{"formula": "diamond cubic silicon", "case": "sulfur–chlorine complex (S_Si–Cl_i), minimum-energy configuration at every charge state", "xc": "hybrid DFT (HSE06)", "(+/0) donor level above the valence band [eV]": 0.97, "dε(+1/0)/dP, referenced to the VBM [meV/GPa]": 19, "d[E_C − ε(+1/0)]/dP [meV/GPa]": -37}
{"formula": "amorphous SiO2 with 4.1 OH per nm²", "case": "reaction O-H* + SiH3Cl → O-SiH3* + HCl (first ligand exchange), 1.45 nm² cell", "xc": "r2SCAN+rVV10", "remark": "one patch of a glass that a learned potential made", "saddle-point distance R(H···Cl) of the bond formed in the reaction [Å]": 2.30, "saddle-point distance R(Si···O) of the bond formed in the reaction [Å]": 1.99, "saddle-point distance R(O···H) of the bond broken in the reaction [Å]": 0.97, "saddle-point distance R(Si···Cl) of the bond broken in the reaction [Å]": 2.36}
{"formula": "diniobium nitride (Nb2N)", "sg": "P-31m, trigonal", "case": "chlorine interstitial defect (Cl_i), a further low-energy position, kick-out configuration with Cl in place of N and host N off its regular sites, Cl neighboring 6 Nb and lying 0.04 Å off the closest ideal N site", "xc": "DFT (r2SCAN)", "Cl vibrational energy ħω (lowest of three modes, frozen host lattice) [meV]": 41, "second-lowest of the three local vibrational mode energies of Cl (host atoms fixed) [meV]": 44, "highest vibrational mode energy ħω of Cl (host atoms fixed) [meV]": 46}
{"formula": "a-HfO2 on a-InGaZnO4", "case": "O atom (bonded to 1 H at 0.97 Å and 2 Hf at 2.09 to 2.22 Å; bonded to the added H; 6.0 Å into the amorphous HfO2 from the interface) at an O vacancy with added 2 H (charge +4; 5.3 Å into the amorphous HfO2 from the interface) in a stack", "xc": "PBEsol ΔSCF on HSE06 geometries", "remark": "atoms' shifts narrowly missed their lab check; one small model of the interface; includes a wider rearrangement of the stack; the passivant doesn't stay bonded at the defect", "ΔE_B(O 1s) referenced to the average line position inside the a-HfO2 layer without the defect [eV]": 1.98, "ΔE_init(O 1s) relative to the mean binding energy inside defect-free a-HfO2 [eV]": 1.33, "core-hole relaxation contribution to the O 1s chemical shift vs. the defect-free a-HfO2 interior average [eV]": 0.65}
{"formula": "Cu(111) without adsorbates", "case": "one impact of a neutral 5 eV F atom, incidence along the surface normal, impact parameters of 0.71 Å and 1.90 Å with respect to two first-layer Cu atoms, surface temperature 0 K, depth counted downward from the top host atom", "xc": "r2SCAN molecular dynamics", "remark": "one trajectory, not a mean", "distance between the projectile and the closest atom at time 44.3 fs [Å]": 1.92, "distance between the projectile and the closest atom at time 53.5 fs [Å]": 2.26, "distance between the projectile and the closest atom at time 159.4 fs [Å]": 2.31, "distance between the projectile and the closest atom at time 336.9 fs [Å]": 1.82, "distance between the projectile and the closest atom at time 482.2 fs [Å]": 2.08, "distance between the projectile and the closest atom at time 686.2 fs [Å]": 2.06}
{"formula": "HfF4(100) surface", "case": "ligand transfer F* + Ga(CH3)3 → CH3* + GaF(CH3)2, which hands CH3 to a top Hf atom (originally bonded to 6 F), 1.52 nm² supercell", "xc": "ωB97M-V//r2SCAN+rVV10", "remark": "r2SCAN+rVV10 missed its lab check on barriers; a lower path may exist; a more strongly bound state lies off this path", "maximum energy climb along the path through desorption, from any state to a later one [eV]": 2.06}
{"formula": "ferroelectric orthorhombic hafnia", "case": "lanthanum atom occupying a hafnium lattice site (LaHf), net magnetization 2 μB (q = +1), 1 μB (q = 0), metastable geometry for q = 0", "xc": "hybrid DFT (HSE06)", "remark": "the same atoms are lower as another defect; such energies were too low in their lab check", "vertical transition energy for radiative electron capture, initial charge state +1 [eV]": 4.08, "E_opt (vertical), hole photoionization to the valence band from charge +1 [eV]": 2.01}
{"formula": "surface-hydroxylated anatase TiO2(001) (4.7 OH_t/nm²)", "case": "Al atom (in C4H10AlO; bonded to O and C, and to 2 O of the surface) of the adsorbed product of the step O-H* + AlMe2(OiPr) → O-AlMe(OiPr)* + CH4, adsorption density 0.78 nm⁻²", "xc": "PBEsol ΔSCF on r2SCAN+rVV10 geometries", "remark": "not checked against measurements; the real surface's full reconstruction is left out; the product may have lower forms", "relative Al 2p3/2 binding energy (zero at Al bonded to O and 2 C in gas-phase Me2AlOiPr) [eV]": -0.76}
{"formula": "hexagonal lanthana", "case": "cobalt atom occupying a lanthanum lattice site (CoLa), total magnetic moment 5 μB for q = +1 and 4 μB for q = 0", "xc": "hybrid DFT (HSE06)", "generalised configuration coordinate offset ΔQ between the +1 and 0 charge states [amu^½ Å]": 2.61, "maximum atomic displacement between charge states +1 and 0 [Å]": 0.14}
{"formula": "aqueous cleavage of the Sn-O bond of Sn(OH)3-OIn(OH)2(H2O) (a cluster model of an oxide of In, Ga, Zn or Sn, such as IGZO or ITO) by HF with H3O⁺", "case": "3 additional explicit water molecules, 1 M preassociated etchant, incoming ligand binds to the metal first", "xc": "LC-ωPBE-D3(BJ)/SMD//B3LYP-D4", "remark": "this method missed its lab check; the metal has fewer neighbors than in many solids, so may react far more easily than its film; the metal may hold too few waters; ωB97M-V's barriers on metals are below measured ones; forms with a further bridge, which can be much lower, were left out", "base-10 logarithm of the per-bond Eyring rate in s⁻¹ at 25 °C and a pre-associated etchant concentration of 1 mol L⁻¹": 3.4}
{"formula": "reaction Al(iPr-amd)(C2H5)* → Al(iPr-amd)* + C2H5* on Al/Cu-terminated η2-CuAl(001) (axes b < c < a)", "case": "iPr-amd: N,N'-diisopropylacetamidinate", "xc": "optB88-vdW//rev-vdW-DF2", "remark": "this method puts whole depositions too far uphill", "ΔE of reaction with adsorbates at infinite separation [eV]": 0.67}
{"formula": "aqueous-phase oxidation of SiH(OH)2-GeH3 (a model cluster for SiGe) with H2SO5 at the Si-Ge bond", "case": "microsolvated by 3 additional waters, 1 M etchant with its components preassociated, oxidation via a stepwise route", "xc": "PBE0-D3(BJ)/SMD//B3LYP-D4", "remark": "this method missed its lab check", "Gibbs energy change ΔG for forming the prereaction complex from the separated reactants at 25 °C [kJ/mol]": 8.5, "free energy of activation from the separated reactants to the first transition state at 25 °C (Si–O bond formation with 2 hydrogen transfers) [kJ/mol]": 51.2, "Gibbs free energy of the first intermediate (adduct) relative to the separated reactants at 25 °C [kJ/mol]": 43.2, "ΔG(IM2) relative to isolated reactants (adduct, T = 25 °C) [kJ/mol]": 39.0, "G_rel(TS3) referenced to separated reactants, Ge-O bond making, Si-Ge and O-O bond breaking plus H transfer, 25 °C [kJ/mol]": 61.6, "relative free energy of the product complex (PC) at 25 °C, with the sum of the isolated reactants set to zero [kJ/mol]": -459.7}
{"formula": "polar orthorhombic Hf0.5Zr0.5O2 (space group 29) with cation-site Ga at 12.5% and compensating O vacancies on 3.12% of the O sublattice", "case": "on a (001) polar-phase template at +2% epitaxial strain, in its own energetically favored orientation, one Hf14Zr14Ga4O62 quasirandom configuration", "xc": "r2SCAN+rVV10", "remark": "not checked against measurements", "theoretical electronic band gap (counting any defect levels) [eV]": 4.28}
{"formula": "w-aluminum nitride", "case": "oxygen–oxygen complex (ON–ON), charge -2, C1 symmetry, local vibrational mode: the only one, mainly a stretch of Al-O", "xc": "DFT (r2SCAN)", "remark": "may lie within the host's longitudinal optical band", "Δω_harm (¹⁶O → ¹⁸O at both defect O atoms) [cm-1]": -20.8, "harmonic wavenumber shift on replacing a nearby ¹⁴N with ¹⁵N [cm-1]": -9.5}
{"formula": "amorphous In-Ga-Zn oxide (In:Ga:Zn = 1:4:1)", "case": "Ga atom (bonded to 4 O at 1.85 to 1.88 Å), defect-free, quenched sample 3", "xc": "DFT (r2SCAN)", "remark": "such values missed their lab check; a learned potential made the glass", "⁷¹Ga NMR quadrupolar coupling parameter C_Q [MHz]": 13.8, "asymmetry η_Q of the quadrupole coupling tensor": 0.65}
{"formula": "wurtzite AlN(0001) film sandwiched between two Pt(111) electrodes under short-circuit boundary conditions", "case": "8 cation planes thick, fcc Pt strained to fit the film, abrupt single-domain model, with 1/3 H added for each outermost cation at its top interface, polarized away from the top interface", "xc": "r2SCAN+rVV10", "remark": "the same calculation in HSE06 missed its lab check; an electrode reconstructed", "φ_Bn at the interface where P points from the electrode into the film [eV]": 3.35, "conduction-band offset from the electrode Fermi level (P toward the interface) [eV]": 3.49, "Φ_p (P pointing away from the interface) [eV]": 1.58, "φ_Bp at the interface where P points from the film into the electrode [eV]": 1.44}
{"formula": "the reaction Sc(Me-amd)Cp2* + H* → Sc(Me-amd)(Cp)* + CpH* on Sc/Si-terminated ScSi(010) (axes c < a < b)", "case": "Me-amd: N,N'-dimethylacetamidinate", "xc": "harmonic transition-state theory on RPBE//rev-vdW-DF2", "remark": "an adsorbate's ring lies on the surface, and has nearly left its metal; the path may rise further; only an estimate, as no saddle converged", "log10(k_f/s⁻¹) at 200 °C, per site at unit coverages": -10.6, "log10(k_f/s⁻¹) at 300 °C, per site at unit coverages": -6.4, "log10(k_f/s⁻¹) at 400 °C, per site at unit coverages": -3.5}
{"formula": "hydroxylated α-Al2O3(0001), with 15.3 bridging OH per nm²", "case": "reaction O-H* + Al(acac)3 → O-Al(acac)2* + Hacac (first ligand exchange), cell area 1.37 nm²", "xc": "r2SCAN+rVV10", "remark": "crowded by its periodic images; other bonds change too; charges from the smooth valence density", "net Bader charge of the reacting H at the TS [e]": 0.66, "net Bader charge of the reacting Al at the TS [e]": 2.54}
{"formula": "solution-phase reaction H2O + Hf(OH)(OSiH3)3 → SiH3(OH) + Hf(OH)2(OSiH3)2 (solvent: water)", "case": "in pure water, 1 M undissociated molecules, continuum solvation only", "xc": "ωB97M-V/C-PCM//B3LYP-D4", "remark": "checked against only a few measurements", "ΔG at 25 °C [kJ/mol]": 15.4}
{"formula": "the reaction AlH3(N(CH3)3)* → AlH3* + N(CH3)3* on Ru(0001) precovered with 1.3 hfac per nm²", "case": "1.59 nm² cell, hfac: hexafluoroacetylacetonate", "xc": "harmonic transition-state theory on rev-vdW-DF2", "remark": "this method missed its lab check on clean surfaces' barriers; may be too fast, as any rise to the separated fragments isn't counted", "log10 of the reactive sticking coefficient at 300 °C, neglecting site blocking by the layer": 0.0}
{"formula": "beta-gallium(III) oxide", "sg": "C2/m, monoclinic", "case": "tin–hydrogen complex (Sn_Ga–H_i), charge 0, on the Ga site with 6 O at 1.94 to 2.07 Å, atom: Ga with 1 H at 1.70 Å and 4 O at 1.88 to 1.90 Å, 1.7 Å from the defect", "xc": "DFT (r2SCAN)", "net Bader charge on Ga in the ground state [e]": 1.86, "Δq_Bader(Ga) relative to the pristine bulk [e]": -0.05}
{"formula": "an extra Ga atom in amorphous SiO2 of low density", "case": "charge +2, Fermi level at mid-gap, mean over cells' lowest sites", "xc": "r2SCAN+rVV10 on r2SCAN geometries", "remark": "not checked against measurements; the glass is a bond-switching model", "insertion energy relative to bulk Ga [eV]": 4.45, "incorporation energy relative to an isolated Ga atom [eV]": 1.42}
{"formula": "amorphous oxide of Ga and Zn in the atomic ratio 5:1", "case": "O atom (bonded to 3 Ga; 3.59 Å from the defect) at interstitial H (charge -1; as a hydroxyl; nearest metals Ga at 2.4 Å, Ga at 2.5 Å, Zn at 2.8 Å, Ga at 2.9 Å and Ga at 3.0 Å)", "xc": "DFT (r2SCAN)", "remark": "not checked against measurements; a learned potential made the glass; metals trap two of the electrons; includes a lasting rearrangement of the glass; without the cell's charged background, about 0.2 eV higher per unit of positive charge; with the core hole its sign may differ", "initial-state ΔBE(O 1s) vs. the O mean in the defect-free film [eV]": 0.28, "initial-state oxygen 1s core-electron binding energy minus that of the same atom without the defect [eV]": -0.67}
{"formula": "a single Hf adatom on bare TaC(100)", "xc": "transition-state theory on rev-vdW-DF2 with r2SCAN+rVV10's prefactor", "remark": "the same calculation in r2SCAN+rVV10 missed its lab check on barriers; only a scale, as the barrier is under 3 kT", "per-path rate constant for hopping in the lowest-barrier direction at 250 °C [s⁻¹]": 6.5e+10, "per-path rate constant for hopping in the lowest-barrier direction at 400 °C [s⁻¹]": 1.2e+11}